{"compound": "Fe4Nb3Sb4V", "space_group": "P-43m, cubic", "method": "HSE06 hybrid DFT", "remark": "doubtful: it includes the strain energy of another functional's geometry", "NbFeSb–VFeSb mixing energy (F-43m endmembers as reference) [meV atom⁻¹]": 10.16}